Computed values

DFT (LDA) run on Na2LiGaI4 (sodium lithium gallium iodide) [No. 139] (remark: doubtful: the cell and its end members may not have kept one structure) finished: mixing energy relative to Na3GaI4 and Li3GaI4 in the I4/mmm structure = 3.988 meV/atom